Ge2S3Se, 2D sheet, on the lattice of Sn2S3Se by HSE06@PBE (remark: doubtful) -> VBM depth below vacuum 7.16 eV
Bi3SbSe6, 2D sheet, -1% uniaxial strain in its plane, at right angles to a shortest lattice vector by PBE0@PBE -> VBM depth below vacuum 6.40 eV